Within HSE06 on r²SCAN geometries, a Ga atom (neighbours O at 1.83, 1.90, 1.95 and 2.05 Å; H at 1.70 Å; nearest metal Zn at 2.90 Å; 1.7 Å from the defect) at interstitial H (charge -1; as H on metal; nearest metals Ga at 1.7 Å, Zn at 1.9 Å, Ga at 2.4 Å, Ga at 2.6 Å and Ga at 3.2 Å) in a-InGaZnO$_4$ model prepared by cooling at 3 K/ps (remark: such values missed their lab check; a learned potential made the glass; usually not the lowest form at this charge) is found to have a ⁷¹Ga QCC (C_Q) of 10.6 MHz and a η (EFG) of 0.68.

Within DD-r²SCAN, a silicon interstitial in α-quartz SiO$_2$ (space group P3$_2$21, No. 154) (net spin 1 μB at charge +3 and 0 μB at charge +2) (remark: one charge is never the lowest (negative U); an unsure charge correction; such values missed their lab check) is found to have a classical (Franck-Condon) emission energy for radiative electron capture at charge +3 of 5.56 eV, a vertical photoionization energy for electron emission from charge state +2 of 9.46 eV, a vertical luminescence energy for valence-band hole capture, initial defect charge +2 of 1.12 eV and a vertical optical transition energy for hole ionization at q = +3 of 5.02 eV.

Within RPBE//r²SCAN+rVV10, the reaction PH* → P* + H* (decomposition of an adsorbed fragment; the group's H moves to a surface Ge atom that is two bonds from its site) bridging the two atoms of one dimer (Ge and Ge) on otherwise clean Si(001)-(2×1) with all first-layer atoms being Ge (2.36 nm² cell) (remark: r2SCAN+rVV10 missed its lab check on barriers) is found to have a forward reaction barrier, E$_a$,fwd of 1.40 eV and a backward reaction barrier of 1.00 eV.

Within ωB97M-V//ωB97X-D3(BJ), the gas-phase dissociation SiH2MeCl⁻ → SiHMeCl + H⁻ (remark: not checked against measurements; the ion is at best metastable) is found to have a dissociation energy D_0 of 2.61 eV.

carbon at the coincidence-lattice interface of molybdenum (110) with the oxygen-terminated (0001) face of α-quartz SiO$_2$ (substituting on the most compressed Mo site, one solute atom per 1.19 nm², matched at 17:6 surface cells, rotated by 4.7°, SiO2 strained by -0.9% and -4.3%) was studied in r²SCAN (remark: not checked against measurements; an idealized interface, with no sites tried inside the SiO2; the partner has distorted; the solute relaxes over 1 Å off that site), where its solute segregation energy, referenced to an interstitial site in bulk Mo (negative values favour segregation) equals -1.36 eV.

CsCl-type RuSi was studied in RPBE (remark: not checked against measurements), where its specific Sharvin conductance, (001) plane equals 0.446 ×10¹⁵ S/m², its specific Sharvin conductance, (110) plane equals 0.443 ×10¹⁵ S/m², its specific Sharvin conductance, (111) plane equals 0.448 ×10¹⁵ S/m² and its average Sharvin conductance per unit area over all plane orientations equals 0.445 ×10¹⁵ S/m².

Within PBE0-D3(BJ)//ωB97X-D3(BJ), the gas-phase dissociative ionization e⁻ + IrOBr4 → IrBr4⁺ + O + 2 e⁻ (remark: not checked against measurements) is found to have a thermochemical threshold E$_{th}$(0 K) of 11.67 eV.

gaseous PCl4 (name: phosphorus tetrachloride) was studied in PBE0-D3(BJ)//ωB97X-D3(BJ) (remark: not checked against measurements), where its vertical ionization energy equals 8.88 eV, its adiabatic ionisation potential (AIP) equals 6.98 eV, its vertical electron affinity (VEA) equals 2.35 eV, its adiabatic electron affinity equals 3.53 eV and its VDE of the anion equals 4.42 eV.

Within PBEsol at r²SCAN's lattice, gallium at a substitutional site next to carbon in an interstitial position in diamond cubic Si (space group Fd$\bar{3}$m, No. 227) (charge 0, C2v symmetry, local vibrational mode: the highest of 2) is found to have a harmonic wavenumber for a supercell of 64 lattice sites with single-k-point sampling of 964 cm^-1.

CO$_2$(ads) on Si-terminated MoSi$_2$(112), tetragonal phase was studied in r²SCAN+rVV10//rev-vdW-DF2 (remark: the same calculation in rev-vdW-DF2 missed its lab check on binding energies), where its adsorption Gibbs free energy ΔG$_{ads}$(T, p) at T = 200 °C and p = 10 Pa, harmonic approximation equals 0.28 eV, its adsorption Gibbs free energy ΔG$_{ads}$(T, p) at T = 300 °C and p = 10 Pa, harmonic approximation equals 0.54 eV and its adsorption Gibbs free energy ΔG$_{ads}$(T, p) at T = 400 °C and p = 10 Pa, harmonic approximation equals 0.79 eV.

The reaction HfCp(NMe2)3 → C11H22HfN3* + H* (by C-H scission; HfCp(NMe2)3 = (cyclopentadienyl)tris(dimethylamido)hafnium) at a full inhibitor layer of 2,2,6,6-tetramethyl-3,5-heptanedione (enol) (bound by Hthd → C11H19O2* + ½ H2; 1.3 per nm²) on clean copper (111) surface (1.48 nm² cell, gas at 10 Pa) was studied in transition-state theory on r²SCAN+rVV10 (remark: not checked against measurements; a product has no bond to the surface, and might desorb; the inhibitors move aside, over an unknown barrier; with estimated vibrations), where its log10 of the backward rate constant (s⁻¹) at 250 °C equals 12.7.

Within rev-vdW-DF2//r²SCAN+rVV10, the reaction CoCp2 → C10H9Co* + H* (by C-H scission; CoCp2 = bis(cyclopentadienyl)cobalt) at a full inhibitor layer of bis(dimethylamino)dimethylsilane (bound by SiMe2(NMe2)2 → SiC6H17N2* + ½ H2; 0.7 per nm²) on clean cobalt (0001) surface (1.47 nm² cell) (remark: not checked against measurements; its electronic state is in doubt) is found to have an E$_{TS}$ relative to the separated reactants of -0.92 eV, an E$_a$ from the adsorbed state of 0.12 eV and an increase in TS energy caused by the inhibitor, relative to the uninhibited surface, each at its best site of 0.13 eV.